Relaxed structures from a DFT study of interstitial O near the interface of amorphous Al2O3 on amorphous In3GaZn2O8

They can include metastable forms and reference structures, such as a clean host or a free molecule. Learned potentials proposed many of the starting structures, and made any amorphous part.

A periodic cell (Al52Ga10In30O159Zn20), relaxed in HSE06:
271
Lattice="11 0 0 0 11 0 0 0 26.1985" pbc="T T T"
O 7.543 9.462 0.239
O 0.322 10.057 0.202
In 8.259 3.518 0.373
In 2.588 3.747 0.648
O 5.539 7.183 0.606
Zn 6.919 0.217 0.791
Zn 3.592 0.332 0.751
O 9.248 5.161 1.025
Ga 5.75 5.301 1.036
O 5.999 3.19 1.128
In 3.468 7.462 1.088
O 1.311 7.708 1.129
In 9.385 9.079 1.069
O 3.877 5.216 1.411
In 0.105 6.004 1.398
Zn 0.063 2.406 1.598
O 9.19 2.253 1.702
O 3.271 9.669 1.742
O 3.307 2.021 1.917
Zn 1.333 9.699 1.945
O 1.058 3.966 2.261
O 5.868 0.118 2.432
O 9.467 7.483 2.402
O 0.872 0.788 2.571
O 8.87 10.478 2.589
Zn 8.477 5.712 2.723
In 5.373 2.12 2.763
O 6.533 5.662 2.751
O 3.912 7.26 3.144
Zn 4.138 5.157 3.413
Ga 10.343 0.075 3.498
Ga 2.36 1.519 3.478
Zn 8.884 2.685 3.537
O 0.574 6.487 3.607
O 0.266 9.428 3.644
In 4.262 9.425 3.578
O 7.168 1.94 3.957
O 9.447 4.472 4.021
Ga 10.209 7.722 4.113
O 4.741 3.487 4.179
O 6.136 8.921 4.204
In 7.268 10.684 4.16
O 3.519 0.316 4.302
In 0.655 4.421 4.301
Zn 2.319 7.082 4.29
O 10.031 1.447 4.626
In 6.441 6.891 4.58
O 2.678 5.246 4.826
O 1.774 2.557 4.89
O 8.547 7.124 5.002
O 2.943 8.668 5.247
Zn 1.19 9.47 5.402
In 6.316 2.864 5.62
O 8.805 10.146 5.628
O 6.867 4.973 5.676
O 10.836 8.084 5.901
Zn 4.348 0.475 6.048
O 6.363 0.479 6.017
In 8.968 4.957 6.054
In 3.115 3.858 6.212
O 0.116 4.841 6.28
O 5.188 6.92 6.268
In 9.153 1.021 6.503
Zn 1.162 1.576 6.538
O 4.516 2.367 6.608
O 8.115 2.925 6.763
In 8.873 8.38 6.851
O 1.152 10.637 6.894
Zn 0.372 6.557 7.064
In 3.888 8.207 7.127
Zn 5.874 5.449 7.312
O 10.595 2.028 7.5
O 9.344 6.389 7.643
O 4.344 10.241 7.601
O 2.123 2.822 7.767
O 1.773 7.733 7.891
O 7.191 8.721 8.025
In 6.463 10.732 8.027
O 4.165 4.696 8.064
Ga 0.908 9.438 8.237
O 8.375 0.543 8.438
In 4.016 2.505 8.689
O 10.169 9.105 8.821
In 7.792 2.764 8.861
O 6.821 4.795 8.918
O 5.966 1.696 8.953
In 0.359 3.005 9.109
O 4.38 7.96 9.218
Zn 8.621 5.581 9.253
O 9.44 3.84 9.747
O 1.816 9.622 9.844
In 3.953 10.055 9.807
O 3.283 1.012 9.928
Zn 2.209 7.503 9.856
In 6.548 8.099 9.918
In 4.735 5.235 10.02
In 9.266 0.099 10.246
O 6.055 10.126 10.228
O 10.893 1.304 10.35
O 1.715 3.799 10.449
Ga 10.097 8.05 10.386
O 8.468 7.15 10.453
Zn 1.552 0.449 10.636
O 4.55 3.275 10.695
O 0.477 6.925 10.707
Zn 5.953 1.739 10.947
O 7.98 1.709 10.913
O 3.146 6.327 11.097
O 5.955 6.44 11.157
Ga 2.932 2.867 11.569
O 9.778 9.505 11.566
In 9.224 3.006 11.911
In 1.344 5.359 11.943
O 3.718 9.499 11.952
Zn 7.824 6.347 12.207
O 2.13 1.357 12.298
In 4.456 7.453 12.317
O 10.76 4.1 12.585
Zn 5.57 10.284 12.562
O 5.422 1.173 12.671
O 7.924 4.497 12.741
O 6.255 8.48 12.653
O 2.872 4.16 12.866
O 10.069 1.401 13.281
Ga 9.887 8.94 13.359
O 8.684 7.533 13.544
Ga 0.883 1.505 13.601
In 2.434 9.511 13.562
O 0.618 8.422 13.758
O 3.402 7.694 14.048
O 0.893 5.719 14.143
Ga 5.937 1.857 14.277
O 5.646 3.709 14.328
Al 10.92 4.29 14.328
Al 7.451 4.13 14.403
Zn 3.824 4.298 14.436
O 1.38 10.977 14.55
O 7.713 2.33 14.584
In 7.1 8.524 14.564
O 6.102 10.365 14.628
O 0.931 2.905 14.772
O 9.309 9.904 14.851
Al 0.707 7.175 15.038
In 9.274 1.089 15.201
O 9.442 4.496 15.317
O 7.198 5.62 15.405
O 3.395 9.727 15.683
O 4.958 1.419 15.847
O 4.013 5.771 15.859
Al 3.683 7.632 15.858
O 5.566 7.681 15.923
Al 4.988 10.629 15.927
O 10.226 7.338 15.969
Al 8.801 6.22 16.111
O 1.967 7.027 16.233
O 2.998 3.555 16.281
Al 1.857 10.585 16.26
Al 5.704 5.806 16.418
O 8.027 8.03 16.503
Al 9.663 9.064 16.459
Al 1.234 2.689 16.562
O 10.42 2.111 16.708
Al 2.357 5.256 16.662
O 8.055 0.326 16.791
O 2.084 1.18 16.875
Al 4.491 2.804 16.934
O 0.412 9.694 16.874
O 0.668 4.411 16.973
Al 9.728 3.704 17.22
O 5.68 4.119 17.22
O 5.454 9.822 17.417
Al 6.494 8.241 17.473
O 8.746 10.276 17.532
O 8.81 5.247 17.642
O 8.012 2.882 17.746
O 3.836 7.767 17.856
O 6.484 6.377 17.989
Al 7.21 4.426 18.122
O 2.634 10.28 18.196
Al 7.932 1.234 18.348
O 2.533 5.34 18.418
Al 4.087 9.379 18.437
O 4.194 2.01 18.453
Al 0.865 9.643 18.633
Al 2.524 1.152 18.725
O 1.43 2.638 18.728
Al 1.066 4.432 19.031
Al 2.697 6.977 18.955
O 10.209 3.58 19.073
O 6.485 0.624 19.167
O 1.358 8.05 19.193
O 6.761 8.534 19.222
O 10.196 9.13 19.253
O 0.035 5.829 19.422
O 0.803 0.269 19.48
O 9.309 1.032 19.46
Al 10.868 1.94 19.475
Al 7.166 6.808 19.686
O 7.443 4.761 19.87
Al 9.408 5.095 19.854
Al 10.648 7.492 19.906
Al 5.078 1.562 19.957
O 8.888 6.858 19.997
O 4.516 9.386 20.178
Al 9.466 10.418 20.187
Al 6.38 10.024 20.258
O 3.332 0.918 20.411
O 3.437 6.805 20.543
O 1.819 4.356 20.872
O 5.918 6.424 20.907
O 5.881 2.864 20.966
O 7.974 10.202 21.019
O 0.461 1.95 21.21
Al 6.116 4.664 21.322
Al 4.819 7.797 21.322
Al 0.944 0.234 21.397
O 5.559 0.396 21.375
O 2.061 9.864 21.534
Al 3.779 10.525 21.487
O 9.803 4.679 21.562
Al 2.922 5.527 21.631
O 0.114 7.477 21.618
O 10.401 10.453 21.678
O 6.152 8.826 21.974
Al 1.358 3.137 22.057
O 4.331 4.601 22.218
Al 6.492 1.716 22.288
Al 1.671 8.186 22.373
Al 0.069 5.785 22.468
O 3.59 8.293 22.585
Al 7.551 9.608 22.62
O 8.149 2.321 22.675
O 7.157 4.866 22.831
O 1.845 6.33 22.773
Al 8.816 4.139 22.943
O 2.727 2.445 23.009
O 0.588 4.067 23.297
O 3.957 10.947 23.285
O 0.98 0.445 23.402
O 8.968 8.931 23.437
Al 10.439 10.036 23.375
O 7.017 0.105 23.541
Al 4.12 3.411 23.511
O 5.561 2.392 23.682
O 9.766 5.909 23.711
O 0.72 8.838 23.846
Al 2.611 0.876 23.858
O 4.98 6.464 24.087
Al 8.524 1.523 24.233
Al 6.524 5.78 24.227
Al 4.103 7.923 24.211
Al 5.396 10.819 24.32
Al 9.215 7.407 24.375
O 9.807 0.332 24.536
O 9.326 3.379 24.582
O 7.522 7.143 24.814
O 5.34 9.121 24.81
Al 0.065 3.823 24.939
Al 0.499 0.588 25.335
O 3.996 3.385 25.297
O 2.777 8.047 25.345
O 2.319 0.597 25.531
O 7.445 1.795 25.631
Al 5.671 2.575 25.583
O 6.586 4.647 25.588
Al 0.975 8.412 25.605
O 5.176 0.758 25.82
O 0.427 2.306 25.837
O 10.224 7.77 25.77
Al 6.506 8.221 25.799
O 1.011 4.91 25.96

A periodic cell (Al52Ga10In30O159Zn20, charge -1, net moment 1 μB), relaxed in HSE06:
271
Lattice="11 0 0 0 11 0 0 0 26.1985" pbc="T T T"
O 7.548 9.446 0.245
O 0.351 10.055 0.208
In 8.296 3.504 0.339
In 2.595 3.733 0.646
O 5.558 7.16 0.622
Zn 6.93 0.202 0.807
Zn 3.615 0.321 0.765
O 9.261 5.153 1.031
Ga 5.76 5.269 1.04
O 5.998 3.175 1.126
In 3.487 7.446 1.095
O 1.331 7.699 1.143
In 9.395 9.084 1.082
O 3.884 5.203 1.409
In 0.113 6.002 1.407
Zn 0.069 2.404 1.601
O 9.196 2.253 1.7
O 3.281 9.658 1.746
O 3.307 2.018 1.914
Zn 1.344 9.702 1.953
O 1.065 3.957 2.27
O 5.861 0.113 2.43
O 9.46 7.481 2.405
O 0.873 0.788 2.574
O 8.864 10.49 2.579
Zn 8.478 5.703 2.721
In 5.371 2.115 2.762
O 6.539 5.646 2.752
O 3.921 7.25 3.151
Zn 4.136 5.155 3.416
Ga 10.337 0.079 3.498
Ga 2.356 1.532 3.478
Zn 8.877 2.692 3.532
O 0.57 6.487 3.604
O 0.255 9.431 3.635
In 4.261 9.426 3.585
O 7.165 1.944 3.949
O 9.445 4.473 4.027
Ga 10.199 7.718 4.113
O 4.742 3.486 4.165
O 6.139 8.922 4.195
In 7.262 10.691 4.165
O 3.518 0.326 4.288
In 0.651 4.42 4.303
Zn 2.316 7.082 4.288
O 10.026 1.455 4.619
In 6.438 6.89 4.575
O 2.674 5.248 4.821
O 1.769 2.564 4.89
O 8.539 7.131 4.998
O 2.926 8.682 5.227
Zn 1.173 9.478 5.401
In 6.299 2.872 5.613
O 8.803 10.161 5.619
O 6.859 4.984 5.668
O 10.825 8.091 5.89
Zn 4.322 0.497 6.043
O 6.341 0.493 5.995
In 8.962 4.95 6.064
In 3.089 3.886 6.24
O 5.157 6.925 6.246
O 0.12 4.861 6.274
In 9.153 1.034 6.505
Zn 1.148 1.593 6.541
O 4.493 2.386 6.597
O 8.094 2.932 6.748
In 8.87 8.389 6.848
O 1.117 10.656 6.882
Zn 0.358 6.573 7.07
In 3.88 8.233 7.113
Zn 5.859 5.466 7.299
O 10.574 2.103 7.46
O 9.334 6.392 7.635
O 4.319 10.261 7.577
O 2.107 2.822 7.773
O 1.762 7.759 7.864
O 4.147 4.711 8.043
O 7.16 8.727 7.968
In 6.446 10.747 7.999
Ga 0.899 9.466 8.239
O 8.364 0.552 8.426
In 3.992 2.504 8.688
O 10.159 9.117 8.798
O 5.95 1.715 8.913
In 7.771 2.782 8.854
O 6.808 4.808 8.893
In 0.329 3.011 9.124
O 4.367 7.999 9.196
Zn 8.608 5.597 9.261
O 9.408 3.846 9.731
Zn 2.19 7.513 9.825
O 1.81 9.618 9.843
In 3.951 10.05 9.83
O 3.292 0.995 9.918
In 6.529 8.138 9.876
In 4.726 5.226 10.005
O 6.059 10.172 10.159
In 9.242 0.124 10.257
O 10.911 1.26 10.265
O 1.709 3.839 10.414
O 8.455 7.211 10.401
Ga 10.089 8.096 10.388
Zn 1.565 0.445 10.657
O 4.521 3.273 10.68
O 0.452 6.943 10.667
Zn 5.911 1.619 10.89
O 7.944 1.716 10.893
O 3.13 6.333 11.035
O 5.938 6.479 11.082
Ga 2.899 2.921 11.573
O 9.773 9.539 11.572
In 1.31 5.396 11.91
In 9.117 3.027 11.953
O 3.702 9.521 12.001
Zn 7.801 6.482 12.158
O 2.08 1.425 12.274
In 4.439 7.455 12.271
O 10.749 4.061 12.495
O 7.894 4.632 12.62
O 6.229 8.482 12.626
O 5.367 1.208 12.651
Zn 5.484 10.298 12.756
O 2.846 4.224 12.854
O 10.01 1.397 13.249
Ga 9.869 9.014 13.399
O 8.674 7.601 13.532
Ga 0.823 1.499 13.581
In 2.441 9.437 13.658
O 0.583 8.432 13.777
O 3.398 7.52 14
Ga 5.88 2.12 14.129
O 0.804 5.758 14.057
O 5.648 3.941 14.226
Al 10.866 4.313 14.228
O 7.708 2.483 14.321
Al 7.52 4.301 14.315
Zn 3.813 4.516 14.388
O 1.368 0.01 14.526
In 7.025 8.414 14.573
O 6.166 10.304 14.627
O 0.872 2.94 14.722
O 9.33 9.979 14.897
Al 0.66 7.168 15.043
O 9.358 4.616 15.106
In 9.107 1.123 15.157
O 7.189 5.739 15.373
O 3.051 9.397 15.709
O 5.077 1.568 15.759
O 3.998 5.751 15.938
Al 3.605 7.634 15.858
O 5.523 7.656 15.949
O 10.188 7.372 15.985
Al 8.826 6.202 16.076
Al 5.936 0.051 16.167
O 1.904 6.9 16.235
Al 1.802 10.546 16.241
O 2.962 3.531 16.272
Al 5.709 5.819 16.428
O 7.534 0.68 16.52
Al 1.189 2.659 16.476
O 8 8.132 16.53
Al 9.622 9.134 16.512
O 10.345 2.097 16.638
Al 2.334 5.203 16.703
O 2.013 1.161 16.88
Al 4.497 2.842 16.893
O 0.36 9.71 16.935
O 0.627 4.33 17.034
O 5.731 4.113 17.195
Al 9.739 3.611 17.376
O 5.478 9.846 17.373
Al 6.462 8.226 17.473
O 8.819 5.179 17.574
O 8.833 10.392 17.645
O 8.084 2.823 17.868
O 3.841 7.77 17.88
O 6.51 6.371 17.992
Al 7.247 4.36 18.128
Al 8.037 1.047 18.231
O 2.621 10.3 18.233
O 4.233 1.985 18.388
Al 4.087 9.417 18.36
O 2.525 5.315 18.453
Al 2.542 1.151 18.705
Al 0.869 9.643 18.664
O 1.44 2.598 18.832
Al 2.703 6.971 18.956
O 6.525 0.573 19.141
Al 1.076 4.392 19.076
O 10.232 3.55 19.171
O 1.355 8.032 19.201
O 6.768 8.521 19.221
O 10.207 9.121 19.313
O 9.33 1.02 19.528
O 0.038 5.796 19.461
O 0.799 0.235 19.569
Al 10.892 1.903 19.579
Al 7.183 6.798 19.669
Al 5.13 1.545 19.898
O 7.471 4.759 19.874
Al 9.421 5.077 19.932
Al 10.667 7.473 19.922
O 8.902 6.839 20.014
O 4.535 9.397 20.149
Al 6.405 10.018 20.234
Al 9.492 10.412 20.242
O 3.397 0.929 20.38
O 3.444 6.794 20.547
O 5.895 2.873 20.929
O 1.834 4.345 20.91
O 5.932 6.422 20.9
O 7.987 10.158 21.037
O 0.467 1.922 21.305
Al 6.132 4.67 21.311
Al 4.823 7.804 21.291
O 5.607 0.402 21.372
Al 0.947 0.203 21.457
Al 3.815 10.543 21.457
O 9.812 4.658 21.626
Al 2.942 5.523 21.645
O 0.146 7.455 21.635
O 2.101 9.869 21.571
O 10.407 10.425 21.744
O 6.141 8.813 21.996
Al 1.393 3.123 22.092
Al 6.487 1.747 22.246
O 4.353 4.59 22.222
Al 1.7 8.169 22.389
Al 0.102 5.771 22.511
O 3.608 8.254 22.59
Al 7.562 9.558 22.623
O 8.15 2.274 22.698
O 7.171 4.839 22.833
O 1.877 6.318 22.802
O 2.76 2.413 23.019
Al 8.811 4.068 22.967
O 0.64 4.063 23.327
O 3.993 10.931 23.277
Al 10.445 9.987 23.423
O 1.003 0.414 23.455
Al 4.141 3.399 23.514
O 8.973 8.892 23.46
O 7.065 0.052 23.59
O 5.585 2.38 23.673
O 9.835 5.915 23.767
Al 2.645 0.846 23.874
O 0.739 8.806 23.866
O 4.992 6.425 24.123
Al 8.438 1.357 24.217
Al 6.542 5.752 24.233
Al 4.119 7.889 24.213
Al 5.416 10.784 24.325
Al 9.234 7.386 24.412
O 9.81 0.29 24.564
O 9.341 3.403 24.597
O 7.538 7.111 24.832
O 5.353 9.089 24.818
Al 0.07 3.834 24.951
Al 0.521 0.588 25.34
O 4.015 3.372 25.297
O 2.799 8.032 25.355
O 2.347 0.602 25.551
O 7.452 1.766 25.642
Al 5.685 2.559 25.585
O 6.606 4.614 25.588
Al 0.998 8.401 25.625
O 5.187 0.738 25.812
O 0.442 2.307 25.843
O 10.236 7.777 25.803
Al 6.519 8.194 25.811
O 1.028 4.911 25.978

A periodic cell (Al52Ga10In30O159Zn20, charge -2), relaxed in HSE06:
271
Lattice="11 0 0 0 11 0 0 0 26.1985" pbc="T T T"
O 7.539 9.445 0.227
O 0.329 10.056 0.205
In 8.304 3.507 0.295
In 2.604 3.733 0.632
O 5.558 7.173 0.611
Zn 3.588 0.319 0.714
Zn 6.895 0.189 0.773
O 9.265 5.144 1.039
Ga 5.765 5.281 1.018
O 5.994 3.166 1.094
In 3.484 7.46 1.071
O 1.325 7.705 1.122
In 9.388 9.085 1.055
O 3.888 5.207 1.395
In 0.109 6.009 1.379
Zn 0.067 2.405 1.572
O 9.192 2.263 1.68
O 3.272 9.667 1.733
O 3.3 2.008 1.896
Zn 1.333 9.701 1.94
O 1.069 3.955 2.261
O 5.86 0.114 2.419
O 9.464 7.488 2.392
O 0.869 0.796 2.567
O 8.867 10.477 2.581
In 5.377 2.117 2.736
O 6.538 5.649 2.737
Zn 8.481 5.703 2.718
O 3.908 7.258 3.135
Zn 4.131 5.149 3.401
Ga 10.339 0.083 3.485
Ga 2.352 1.54 3.475
Zn 8.872 2.694 3.512
O 0.566 6.494 3.6
O 0.264 9.438 3.644
In 4.247 9.43 3.579
O 7.161 1.948 3.943
O 9.441 4.471 4.032
O 4.742 3.477 4.141
Ga 10.198 7.73 4.106
O 6.129 8.931 4.184
In 7.259 10.7 4.156
O 3.494 0.317 4.294
In 0.648 4.422 4.293
Zn 2.312 7.082 4.282
O 10.009 1.452 4.609
In 6.436 6.895 4.554
O 2.678 5.245 4.813
O 1.763 2.564 4.899
O 8.532 7.15 4.984
O 2.916 8.67 5.242
Zn 1.171 9.484 5.422
In 6.283 2.875 5.607
O 8.773 10.173 5.64
O 6.857 4.991 5.652
O 10.807 8.109 5.898
Zn 4.306 0.503 6.046
O 6.32 0.504 5.985
In 8.96 4.934 6.074
O 5.177 6.947 6.239
In 3.064 3.908 6.269
O 0.123 4.882 6.265
In 9.156 1.055 6.508
Zn 1.156 1.604 6.578
O 4.472 2.396 6.599
O 8.075 2.942 6.751
In 8.838 8.388 6.84
O 1.1 10.659 6.911
Zn 0.341 6.59 7.071
In 3.88 8.219 7.127
Zn 5.872 5.485 7.292
O 10.569 2.155 7.442
O 9.319 6.406 7.629
O 4.325 10.244 7.565
O 2.101 2.844 7.813
O 1.743 7.759 7.9
O 4.142 4.748 8.017
O 7.183 8.748 8.033
In 6.454 10.757 7.985
Ga 0.883 9.478 8.28
O 8.37 0.569 8.424
In 4.004 2.519 8.707
O 5.969 1.742 8.908
In 7.783 2.811 8.88
O 6.798 4.843 8.894
O 10.155 9.151 8.891
In 0.3 3.036 9.152
O 4.424 7.986 9.208
Zn 8.601 5.633 9.278
O 9.401 3.887 9.704
In 3.942 10.014 9.817
O 3.327 0.959 9.877
Zn 2.124 7.493 9.869
O 1.813 9.597 9.871
In 4.712 5.274 9.988
In 6.551 8.184 9.968
In 9.295 0.117 10.236
O 10.973 1.221 10.195
O 6.045 10.242 10.156
O 1.637 3.901 10.466
O 8.458 7.229 10.455
Ga 10.08 8.134 10.493
Zn 1.624 0.464 10.674
O 4.46 3.327 10.659
Zn 5.962 1.423 10.85
O 0.417 6.953 10.771
O 7.985 1.697 10.896
O 3.106 6.341 11.038
O 5.954 6.464 11.121
Ga 2.874 3.01 11.594
O 9.787 9.585 11.655
In 1.208 5.392 12.012
O 3.65 9.512 12.009
In 9.032 2.927 12.169
Zn 7.829 6.491 12.224
O 2.103 1.479 12.267
In 4.438 7.449 12.257
O 5.308 1.249 12.615
O 10.739 3.931 12.597
O 6.199 8.558 12.572
O 7.992 4.693 12.771
Zn 5.356 10.334 12.802
O 2.821 4.289 12.905
O 10.05 1.296 13.297
Ga 9.857 9.107 13.516
Ga 0.866 1.471 13.6
O 8.638 7.706 13.561
In 2.384 9.336 13.666
O 0.516 8.391 13.881
O 3.392 7.461 13.976
Ga 5.871 2.134 14.095
O 7.714 2.414 14.108
O 0.591 5.739 14.155
O 5.713 3.967 14.344
Al 10.852 4.181 14.349
Al 7.621 4.26 14.445
Zn 3.841 4.488 14.421
O 1.388 10.954 14.499
In 7.007 8.503 14.556
O 6.102 10.341 14.625
O 0.937 2.858 14.782
O 9.305 10.022 15.042
In 9.124 1.183 15.21
Al 0.523 7.145 15.175
O 9.35 4.092 15.293
O 7.325 5.741 15.469
O 5.056 1.598 15.72
O 3.049 9.348 15.7
Al 3.605 7.605 15.823
O 4.016 5.758 15.947
O 5.54 7.64 15.882
Al 5.951 0.113 16.174
O 1.904 6.89 16.22
O 10.114 7.423 16.187
Al 1.82 10.525 16.225
O 2.995 3.544 16.255
Al 5.74 5.793 16.396
O 7.517 0.773 16.467
Al 8.615 6.535 16.487
Al 1.229 2.622 16.562
O 7.924 8.249 16.626
Al 2.331 5.193 16.679
Al 9.569 9.31 16.749
O 2.116 1.129 16.832
O 10.421 2.01 16.752
Al 4.512 2.853 16.881
O 0.644 4.357 16.944
O 0.38 9.741 16.962
Al 9.731 3.643 17.198
O 5.743 4.126 17.216
O 5.45 9.875 17.347
Al 6.333 8.242 17.48
O 8.849 5.22 17.668
O 8.114 2.841 17.792
O 6.574 6.395 17.942
O 3.958 7.748 17.875
O 8.845 10.352 18.043
Al 7.27 4.324 18.14
Al 8.061 1.028 18.184
O 2.647 10.284 18.227
O 4.233 2.012 18.373
O 2.554 5.293 18.425
Al 4.094 9.413 18.369
Al 2.547 1.14 18.67
O 1.457 2.615 18.694
Al 0.947 9.605 18.672
Al 2.809 6.928 18.946
Al 1.081 4.393 19.038
O 6.488 0.61 19.088
O 10.276 3.595 19.079
O 1.496 8.002 19.198
O 6.669 8.502 19.224
O 10.384 9.047 19.377
O 0.808 0.272 19.457
Al 10.857 1.931 19.473
O 0.085 5.804 19.45
O 9.277 1.164 19.588
Al 7.197 6.809 19.667
Al 9.444 5.08 19.847
Al 5.123 1.568 19.873
O 7.461 4.758 19.867
Al 10.743 7.447 19.934
Al 9.396 10.396 19.9
O 8.923 6.848 19.962
O 4.525 9.41 20.154
Al 6.391 10.069 20.154
O 3.398 0.943 20.347
O 3.522 6.75 20.541
O 5.893 2.886 20.914
O 1.867 4.332 20.877
O 5.973 6.429 20.915
O 7.976 10.108 20.915
O 0.499 1.94 21.201
Al 0.865 0.199 21.325
O 5.614 0.412 21.342
Al 6.149 4.674 21.303
Al 4.854 7.812 21.296
Al 3.787 10.556 21.422
O 2.064 9.897 21.53
O 9.813 4.667 21.577
Al 2.963 5.507 21.638
O 0.167 7.435 21.643
O 10.328 10.452 21.615
Al 1.397 3.109 22.046
O 6.129 8.806 22.056
Al 6.497 1.753 22.209
O 4.369 4.58 22.232
Al 1.698 8.174 22.373
Al 0.112 5.757 22.485
Al 7.596 9.561 22.524
O 3.586 8.268 22.564
O 8.149 2.283 22.694
O 7.181 4.837 22.826
O 1.896 6.303 22.788
Al 8.826 4.072 22.935
O 2.75 2.397 22.997
O 3.975 10.925 23.236
O 0.637 4.044 23.289
Al 10.444 10.023 23.298
O 0.942 0.423 23.408
O 8.985 8.898 23.396
O 7.074 0.043 23.54
Al 4.137 3.368 23.494
O 5.582 2.353 23.652
O 9.846 5.929 23.732
Al 2.597 0.812 23.81
O 0.731 8.834 23.834
O 5.003 6.453 24.111
Al 8.402 1.304 24.176
Al 6.551 5.766 24.212
Al 4.109 7.904 24.186
Al 5.412 10.778 24.265
Al 9.244 7.407 24.359
O 9.785 0.268 24.53
O 9.35 3.448 24.584
O 7.549 7.126 24.806
O 5.324 9.104 24.82
Al 0.081 3.821 24.92
Al 0.485 0.571 25.294
O 4.018 3.361 25.279
O 2.784 8.034 25.331
O 2.32 0.561 25.494
O 7.449 1.76 25.612
Al 5.681 2.536 25.561
O 6.615 4.641 25.581
Al 0.982 8.417 25.592
O 5.181 0.722 25.778
O 0.433 2.29 25.816
O 10.233 7.775 25.774
Al 6.511 8.198 25.773
O 1.033 4.894 25.96
